Simulation summary

Q: What does binary-encounter-Bethe (BEB) theory on G0W0 levels//ωB97X-D3(BJ) give for gaseous RhCp(CO)(py) (name: carbonyl(cyclopentadienyl)(pyridine)rhodium) (remark: not checked against measurements)?
A: The 8 eV total electron ionisation (EI) cross-section is 0.764 Å², the 10 eV total electron ionisation (EI) cross-section is 2.41 Å², the 12 eV total electron ionisation (EI) cross-section is 4.54 Å², the 15 eV total electron ionisation (EI) cross-section is 8.53 Å², the 20 eV total electron ionisation (EI) cross-section is 16.0 Å² and the 30 eV total electron ionisation (EI) cross-section is 26.8 Å².

Q: What does PBEsol on HSE06 geometries give for a C–Y defect pair ($\mathrm{C_{O}}$–$\mathrm{Y_{Al}}$) in alpha-Al$_{2}$O$_{3}$ [R$\bar{3}$c, #167] (charge 0, spin 1, about C1 symmetry, nucleus: Al with 5 O at 1.86 to 1.99 Å and 1 C at 1.96 Å, 1.96 Å from the atom with the most spin)?
A: The ²⁷Al C$_{Q}$ is -8.82 MHz and the N↑ − N↓ in the atom's Voronoi cell is 0.045 electrons.

Task: estimate the DFT (r2SCAN) result for an O atom (bonded to 4 In; 3.93 Å from the defect) at interstitial H (charge -1; as H on metal; nearest metals In at 1.9 Å, In at 2.0 Å, In at 2.8 Å, In at 3.0 Å and In at 3.3 Å) in amorphous In$_{2}$O$_{3}$ (remark: not checked against measurements; a learned potential made the glass; usually not the lowest form at this charge; without the cell's charged background, about 0.2 eV higher per unit of positive charge; with the core hole its sign may differ).
Answer: initial-state O 1s core-level binding energy shift relative to the O average in the defect-free film 0.44 eV and O 1s binding energy shift without final-state effects, relative to the same atom in the absence of the defect 0.09 eV

Task: estimate the ωB97M-V//r2SCAN+rVV10 result for the ligand transfer F* + SnCl4 → Cl* + SnFCl3, which hands Cl to a top Si atom (originally bonded to 3 O and 1 F) on amorphous SiO2 with 4.1 F per nm² (1.45 nm² cell) (remark: not checked against measurements; one patch of a glass that a learned potential made; the surface is metastable, as it has a lower form).
Answer: adsorption energy E$_{ads}$ prior to reaction, with negative values for exothermic adsorption -0.64 eV, reaction energy from the separated reactants to the separated products 0.90 eV, ΔE$_{rxn}$ (separated reactants → adsorbed products, before desorption) 0.52 eV and energy change on desorption of the gaseous product 0.38 eV

Task: estimate the hybrid DFT (HSE06) result for Pd at the Hf position ($\mathrm{Pd_{Hf}}$) in HfZrO$_{4}$ [Cmmm, #65] (each chemical potential set to the energy per atom of the pure element) (remark: a hybrid suits this metal reservoir poorly; not checked against measurements).
Answer: defect formation energy with E$_{F}$ halfway between the VBM and CBM 10.01 eV, q minimizing the formation energy E$_{f}$(q) at E$_{F}$ = E$_{g}$/2 above the VBM -2 e, defect formation energy at the valence band maximum (q = 0) 10.64 eV, defect formation energy at the valence band maximum (q = -1) 12.89 eV, defect formation energy at the valence band maximum (q = -2) 15.37 eV and defect formation energy at the valence band maximum (q = -3) 19.29 eV

Q: What does DFT-PBEsol give for the band of the C-H stretch of CH bonded to two C and Mo (one mode per cell) at the reacting site before the step C5H5* + H* → CpH (earlier: CpH dissociates at a bond to H) on bare Mo(110) (1.1 nm² cell) (remark: such values missed their lab check in r2SCAN+rVV10)?
A: The ν̃_harm is 3126 1/cm.

Task: estimate the HSE06 ΔSCF on r2SCAN+rVV10 geometries result for a surface In atom (bonded to 3 P, and to C of the adsorbate; level with the adsorbate-free surface's top heavy atom) beside the adsorbed product of the step AlMe3 → AlMe2* + Me* on bare (110) face of InP (θ = 0.68 nm⁻²) (remark: its lab check passed, but had no case like this; the product may have lower forms).
Answer: indium 3d5/2 core-electron binding energy shift (ΔCEBE) from the same level in the substrate -0.31 eV

Q: What does PBEsol on HSE06 geometries give for a Si vacancy (charge -1; spin moment 1 μB; 3.5 Å into the Si0.5Ge0.5 from the interface; nearest its centre are Si at 2.0 Å, Ge at 2.0 Å and Ge at 2.1 Å) in a stack of pseudomorphic Si0.5Ge0.5 on Si(001) (remark: atoms' shifts narrowly missed their lab check; one small model of the interface)?
A: The defect-induced Ge 2p BE shift in the initial-state approximation (one atom, 3.7 Å from the defect center) is -0.19 eV, the defect-induced Si 2p BE shift in the initial-state approximation (one atom, 3.7 Å from the defect center) is -0.14 eV, the defect-induced Ge 2p XPS binding energy shift in the initial-state approximation for the one atom of the lower-valued of 2 types located 3.8 Å from the center of the defect is -0.31 eV, the defect-induced Ge 2p XPS binding energy shift in the initial-state approximation for the one atom of the higher-valued of 2 types located 3.8 Å from the center of the defect is -0.22 eV, the initial-state ΔBE(Si 2p) due to the defect (avg. of 2 atoms, lower ΔBE of 2 site types 3.9 Å from defect center) is -0.34 eV and the defect-induced initial-state Si 2p binding-energy shift averaged over 2 atoms 3.9 Å from the defect center (higher-valued of 2 site types at that distance) is -0.28 eV.

Q: What does r2SCAN ΔSCF on r2SCAN+rVV10 geometries give for an N atom (bonded to 2 C and Zr, and to Ga of the surface) of intact adsorbed ZrCp(NMe2)3 on bare GaAs(110) (coverage 0.74 per nm²) (remark: not checked against measurements)?
A: The shift in N 1s binding energy from N bonded to 2 C and Zr in gas-phase ZrCp(NMe2)3 (mean over 3 atoms) is 0.44 eV, the initial-state part of the N 1s shift (relative to N bonded to 2 C and Zr in gaseous ZrCp(NMe2)3, a mean over 3 such atoms) is 2.02 eV and the final-state (screening) part of the N 1s shift (relative to N bonded to 2 C and Zr in gaseous ZrCp(NMe2)3, a mean over 3 such atoms) is -1.58 eV.

Task: estimate the G0W0@ωB97X-D3(BJ)//ωB97X-D3(BJ) result for gaseous CaH (name: calcium monohydride) (remark: not checked against measurements).
Answer: BE of occupied level 1 (levels counted from the highest, degeneracies grouped) 5.9 eV, BE of occupied level 2 (levels counted from the highest, degeneracies grouped) 8.5 eV and BE of occupied level 3 (levels counted from the highest, degeneracies grouped) 8.9 eV

Q: What does DD-PBE0 on HSE06 geometries give for an Y–Zr defect pair ($\mathrm{Y_{Hf}}$–$\mathrm{Zr_{Hf}}$) in monoclinic HfO$_{2}$ (charge +1, spin 1, about C1 symmetry, nucleus: Y with 7 O at 2.16 to 2.37 Å, part of the defect, 2.37 Å from the atom with the most spin)?
A: The N↑ − N↓ in the atom's Voronoi cell is -0.005 electrons.

Q: What does RPBE//r2SCAN+rVV10 give for the reaction BH2* → BH* + H* (decomposition of an adsorbed fragment; the group's H moves to a surface Si atom that is three or more bonds from its site, and its B atom bonds to a surface Si atom that is two bonds from its site) at two neighbouring rebonded atoms at a step's foot (Si-BH2 and Si-H) on rebonded SB-stepped Si(001)-2×1 surface (otherwise bare) (surface cell area 4.73 nm²) (remark: r2SCAN+rVV10 missed its lab check on barriers; a bare dimer is flat rather than buckled in some state; a spin crossing wasn't calculated; its electronic state is in doubt; the steps were kept buckled, though a level form with spins is lower in some methods; the surface rearranged as it relaxed)?
A: The barrier height is 2.27 eV and the activation energy of the reverse reaction is 2.53 eV.

Task: estimate the r2SCAN+rVV10 with HSE06 band edges result for K in an interstitial position ($\mathrm{K_{i}}$) in 2H-MoSe$_{2}$ (each chemical potential set to the energy per atom of the pure element) (remark: a lower state may be missing; not converged with the cell's size; not checked against measurements).
Answer: defect formation energy with E$_{F}$ halfway between the VBM and CBM 0.89 eV and q minimizing the formation energy E$_{f}$(q) at E$_{F}$ = E$_{g}$/2 above the VBM 1 e

Task: estimate the DFT (r2SCAN) result for an O atom (bonded to 3 In and 1 Ga; 2.91 Å from the defect) at interstitial H (charge -1; as H on metal; nearest metals Ga at 1.7 Å, In at 1.9 Å, Ga at 3.0 Å, In at 3.2 Å and In at 3.4 Å) in a-InGaO (In:Ga = 2:1) (remark: not checked against measurements; a learned potential made the glass; the structure isn't a minimum in HSE06; usually not the lowest form at this charge; without the cell's charged background, about 0.2 eV higher per unit of positive charge; with the core hole its sign may differ).
Answer: initial-state O 1s core-level binding energy shift relative to the O average in the defect-free film 0.19 eV and O 1s binding energy shift without final-state effects, relative to the same atom in the absence of the defect -0.17 eV

Task: estimate the harmonic transition-state theory on rev-vdW-DF2 result for the reaction Zr(N(CH3)2)4* → Zr(CH3NCH2)(N(CH3)2)3* + H* on Al-terminated D023-ZrAl3(110) (remark: this method missed its lab check on barriers; the barrier may be too low, as DFT didn't follow the whole path).
Answer: log₁₀ of the forward rate constant k$_{f}$ (s⁻¹) at 200 °C 6.2, log₁₀ of the forward rate constant k$_{f}$ (s⁻¹) at 300 °C 7.4, log₁₀ of the forward rate constant k$_{f}$ (s⁻¹) at 400 °C 8.2, log10(k$_{rev}$/s⁻¹) at 300 °C, per site at unit coverages 3.6 and base-10 logarithm of the reactive sticking coefficient at 300 °C 0.0

Task: estimate the hybrid DFT (HSE06) result for a Ga atom (bonded to 3 N at 1.98 to 2.00 Å; 0.0 Å from the defect's centre; 0.8 Å into the GaN from the interface at the Ga face (0001) of GaN) at a Ga dangling bond (backed by three N) (charge 0; spin moment 1 μB; 0.8 Å into the GaN from the interface at the Ga face (0001) of GaN) in a stack of (0001) GaN capped with Al$_{2}$SiO$_{5}$ (remark: one small model of the interface).
Answer: IAO atomic charge of gallium in the electronic ground state 0.60 e

Task: estimate the ωB97X-D3(BJ) result for gaseous ZrCl3(NiPr2) (name: trichloro(diisopropylamido)zirconium).
Answer: minimum center–ligand bond length r(Zr–Cl) 2.342 angstrom, longest center-to-ligand Zr–Cl distance 2.358 angstrom, Zr–N interatomic distance 1.960 angstrom, ∠Cl–Zr–Cl 111 degrees and ∠Cl–Zr–N 108 degrees

Q: What does DFT (r2SCAN) give for an O atom (bonded to 2 In, 1 Ga and 1 Zn; 2.45 Å from the defect) at an O vacancy with one H 2.2 Å away (charge -1; as H on metal; the missing O was bonded to 2 In and 1 Ga; the metals nearest to the vacant site are In at 1.4 Å, In at 1.9 Å, Ga at 2.9 Å, Zn at 3.0 Å and Ga at 3.1 Å) in low-density a-InGaZnO$_{4}$ (ρ = 5.53 g/cm³) (remark: not checked against measurements; a learned potential made the glass; it may ionize in a larger cell; metals trap two of the electrons, and in HSE06 such forms are almost never as stable as charge +1; without the cell's charged background, about 0.2 eV higher per unit of positive charge; with the core hole its sign may differ)?
A: The initial-state O 1s core-level binding energy shift relative to the O average in the defect-free film is -0.09 eV and the O 1s binding energy shift without final-state effects, relative to the same atom in the absence of the defect is -0.59 eV.

Task: estimate the DFT (r2SCAN) result for the 12 O atoms (those within 4 Å of the defect) at an O vacancy (charge +2; the missing O was bonded to 3 In and 1 Ga; nearest metals In at 2.3 Å, In at 2.4 Å, Ga at 2.4 Å, In at 2.5 Å and Ga at 3.7 Å) in amorphous In-Ga-Zn-O (In:Ga:Zn = 3:2:1) (remark: not checked against measurements; a learned potential made the glass; without the cell's charged background, about 0.2 eV higher per unit of positive charge).
Answer: average initial-state O 1s core-level binding energy shift relative to the same atoms in the defect-free structure 0.21 eV

Task: estimate the RPBE//rev-vdW-DF2 result for the reaction SiH$_{3}$CH$_{3}$* → SiH$_{2}$CH$_{3}$* + H* on Si-terminated NiSi$_{2}$(111) precovered with 1.7 PF$_{3}$ per nm² (1.15 nm² surface supercell).
Answer: transition-state energy referenced to the vapour-phase reactant 1.24 eV and ΔΔE_TS (covered − clean, each vs. gas phase) 0.22 eV

Task: estimate the PBEsol on HSE06 geometries result for a Ga–vacancy defect pair ($\mathrm{Ga_{Ti}}$–$\mathrm{Va_{O}}$) in rutile TiO$_{2}$ (q = 0, S = 1/2, approximately C1 symmetry) (remark: the defect's images may have set the spin's place).
Answer: summed spin population Σρ(Ga) 0.00 electrons, summed spin population Σρ(O) 0.04 electrons and summed spin population Σρ(Ti) 0.96 electrons

Task: estimate the ωB97X-D3(BJ) result for the product complex of the gas-phase ligand exchange SiH2(OCH3)2 + AlH3 → SiH3OCH3 + AlH2(CH3O) (singlet).
Answer: length of the Si–O bond that is cleaved in the reaction 1.96 angstrom, MBO(Si–O) for the bond broken during the reaction 0.52, length of the Al–H bond that is cleaved in the reaction 3.57 angstrom, MBO(Al–H) for the bond broken during the reaction 0.00, Si-H internuclear distance for the bond formed in going from reactants to products 1.49 angstrom and Mayer bond order of the Si–H bond formed in the reaction 0.96

Q: What does r2SCAN+rVV10 give for Ru at the Mg position ($\mathrm{Ru_{Mg}}$) in MgZnSe$_{2}$ [P$\bar{4}$m2, #115] (atomically ordered alloy)?
A: The Bader charge on Ru for defect charge state q = +2 is 0.60 e, the Bader charge on Ru for defect charge state q = +1 is 0.56 e, the Bader charge on Ru for defect charge state q = 0 is 0.65 e and the Bader charge on Ru for defect charge state q = -1 is 0.35 e.

Q: What does hybrid DFT (HSE06) give for interstitial H near the interface of Hf$_{0.5}$Zr$_{0.5}$O$_{2}$/SiO$_{2}$ on Si(001) (2.1 Å into amorphous SiO$_{2}$ from interface 2 = first SiO$_{2}$/Hf$_{0.5}$Zr$_{0.5}$O$_{2}$ boundary, +1 state bonded to 1 O, -1 state bonded to 1 Hf) (remark: one site in one model; not converged with the cell's size; this method missed its lab check)?
A: The defect level (+1/-1) above E$_{V}$ of silicon is 0.30 eV, the CTL (+1/-1) depth below the Si CBM is 0.83 eV, the thermodynamic charge-state transition energy (+1/-1) measured from the valence band top of amorphous SiO$_{2}$ is 3.93 eV, the trap depth below the conduction band of amorphous SiO$_{2}$, +1/-1 transition is 3.54 eV, the thermodynamic charge-state transition energy (+1/-1) measured from the valence band top of amorphous Hf$_{0.5}$Zr$_{0.5}$O$_{2}$ is 3.40 eV and the trap depth below the conduction band of amorphous Hf$_{0.5}$Zr$_{0.5}$O$_{2}$, +1/-1 transition is 1.91 eV.